DFT results

Task: estimate the optB88-vdW//r2SCAN+rVV10 result for the reaction Mn(EtCp)2 → C14H17Mn* + H* (by C-H scission, on the surface's metal atoms; Mn(EtCp)2 = bis(ethylcyclopentadienyl)manganese) on pristine (100) surface of TiN (simulation cell cross-section 1.16 nm²) (remark: r2SCAN+rVV10 missed its lab check on barriers; crowded by its periodic images; the gas's spin state is unsure).
Answer: transition-state energy relative to the separated reactants -2.15 eV

Task: estimate the transition-state theory on rev-vdW-DF2//r2SCAN+rVV10 result for the reaction Cl* + Si3H8 → SiH3* + SiH2(SiH3)Cl on Si(100)-(2×1), with one Cl on each dimer atom (1.18 nm² cell, gas at 10 Pa) (remark: this method missed its lab check on sticking probabilities; a higher saddle may lie on the way; a lower path may exist; other bonds change too; the saddle covers only part of the step).
Answer: lg(k/s⁻¹) for the reaction starting from the adsorbed state, 250 °C -4.9